## YFeCd5 (space group P4/mmm), under biaxial strain of -0.8% in the (110) plane
DFT (PBEsol) results
remark: not the ground state
strain normal to the (110) plane: 0.873 %

## alpha-NbPd3, under biaxial strain of -1.5% in the (110) plane
r2SCAN meta-GGA results
strain normal to the (110) plane: 1.332 %